Computed values

Crystal; Space group; System; Functional; Remark; Result; experimental value
monoclinic Zn2InAl3O8; Cm, No. 8; -; HSE06@PBE; -; calculated direct band gap 4.127 eV; -
orthorhombic TaW2MoS8; Pmm2, No. 25; -; LAK; -; average DOS within approximately ±0.4 eV of the Fermi level 0.197 states/eV per atom; -
monoclinic RuNiSi2; P21, No. 4; -; rev-vdW-DF2; doubtful: it includes the strain energy of another functional's geometry; heat of formation -0.56 eV per atom; -
6H-SiC; P63mc; -0.5% uniaxial strain along [11-20]; GGA-PBE; -; "hole conductivity effective mass (directional harmonic mean) 0.618 m_0; ΔE vs. the undeformed cell 0.386 meV atom⁻¹; uniaxial stress σ (positive in tension) -2.308 GPa"; unstrained SiC (6H, P63mc): hole mass 1 m_e